Simulation summary

Hg3SeTe2 (space group P3m1, #156), Sb_Te defect (site 3 of 4), 1/16 substitution | r2SCAN+D3(BJ)-ATM | ΔE_sub 0.94 eV
Pb5CdSe3Te3 (space group P3m1, #156), neutral V_Te defect (site 3 of 3), 36-atom simulation cell | HSE06 | calculated width of the largest electronic gap close to EF 0.672 eV | calculated HOMO-LUMO gap 0.672 eV
TiMo3Ge7Si (space group Pm, #6), neutral V_Ge defect (next to 2 Ge, 2 Mo and 2 Ti), 24-site supercell, all Δμ = 0 relative to the elemental phases | SevenNet-l3i5 (machine-learned potential) | formation energy E_f 1.61 eV
Fe6PtNi5 (space group Cmmm, #65), neutral V_Fe defect (next to 4 Fe, 6 Ni and 2 Pt), 36-atom simulation cell | HSE06 (remark: doubtful: the cells may be in different spin or electronic states, so their differences needn't come from the stated change) | DOS within ~0.4 eV of EF 0.316 states/eV per atom | electron spin polarization in an energy window around EF -35.07 % | total magnetic moment per cell 65.85 μ_B | maximum local spin moment 3.426 μ_B